{"compound": "transition state of the gas-phase oxidative addition Ru(tmm)(CO)2 + SiH2Cl2 → Ru(SiH2Cl)(tmm)Cl(CO)2", "system": "singlet path; tmm: trimethylenemethane", "method": "ωB97X-D3(BJ)", "imaginary frequency magnitude [cm-1]": 98, "r(C–Si) for the extra bond linking the two reactants [Å]": 2.78, "C–Si Mayer BO (additional inter-reactant bond)": 0.18, "Hirshfeld fragment charge (first reactant) [e]": 0.11}
{"compound": "O dangling bond (backed by one Si) near the interface of SiO2 on the polar faces of 4H-SiC", "system": "3.3 Å into the amorphous SiO2 from interface 1, the Si face, (0001), of 4H-SiC against SiO2, total charge 0, reaction: O-H → bare O + H in a nearby bond", "method": "RPBE", "remark": "one path at one site in one model; the bonds that change differ from those named; not checked against measurements", "forward energy barrier [eV]": 2.41, "activation energy for the reverse reaction, E_a,r [eV]": 0.78, "reaction energy [eV]": 1.64}
{"compound": "NH-precovered Mo(110) (4.6 NH per nm²) with adsorbed Mo(CO)₆", "system": "1.75 nm² cell", "method": "r2SCAN+rVV10//rev-vdW-DF2", "remark": "the same calculation in rev-vdW-DF2 missed its lab check on clean surfaces", "adsorbate binding energy (negative = attractive) [eV]": -4.98, "ΔΔE_ads vs. clean surface (positive = weaker binding) [eV]": 0.28}
{"compound": "O vacancy near the interface of m-HfO₂(001) on a-SiO₂", "system": "2.6 Å into the monoclinic HfO2 from interface 2, at a site bonded to 4 Hf", "method": "HSE06", "remark": "one site in one model; this method missed its lab check", "optical level for charge +2 to +1, above the valence-band maximum of monoclinic HfO₂ [eV]": 5.24, "reorganization energy in the final charge state, q = +2 → +1 [eV]": 1.41, "optical level for charge +1 to +2, above the valence-band maximum of monoclinic HfO₂ [eV]": 2.37, "reorganization energy in the final charge state, q = +1 → +2 [eV]": 1.46, "mass-weighted distortion ΔQ (+2/+1) [amu^½ Å]": 4.8}